{"formula": "Cu2CdSn0.333Ge0.667Se4", "sg": "I-42m, #121", "case": "randomly substituted solid solution", "xc": "r2SCAN meta-GGA", "formation energy from the elements [eV/atom]": -0.4}
{"formula": "CaCr(PO4)2", "sg": "C2/m, #12", "xc": "r2SCAN meta-GGA", "formation energy from the elements [eV/atom]": -2.6}
{"formula": "GaSb1−xAsx (x = 0.756)", "sg": "F-43m, #216", "case": "randomly substituted solid solution", "xc": "r2SCAN+rVV10", "formation energy from the elements [eV/atom]": -0.4}
{"formula": "CaNi", "sg": "P6_3/mmc, #194", "xc": "r2SCAN+rVV10", "formation energy from the elements [eV/atom]": -0.1}
{"formula": "lanthanum pentaphosphate (LaP5O14)", "sg": "P2_1/c, #14", "xc": "r2SCAN meta-GGA", "formation energy from the elements [eV/atom]": -2.5}
{"formula": "Rh2As", "sg": "Fm-3m, #225", "xc": "r2SCAN meta-GGA", "formation energy from the elements [eV/atom]": -0.5}
{"formula": "ordered In0.75Ga0.25N", "sg": "Cm, #8", "xc": "r2SCAN meta-GGA", "formation energy from the elements [eV/atom]": -0.2}
{"formula": "RhIn0.25Mn0.75", "sg": "Pm-3m", "case": "random alloy", "xc": "r2SCAN meta-GGA", "formation energy from the elements [eV/atom]": -0.5}